Computed values

At the RPBE level, tin (P6$_3$/mmc, No. 194) shows a density of states at the Fermi level of 0.029 states/eV per atom. At the Stillinger-Weber (force field) level, HgZnTe$_2$ (P$\bar{4}$m2, No. 115) shows a volume of 30.9 Å³ per atom.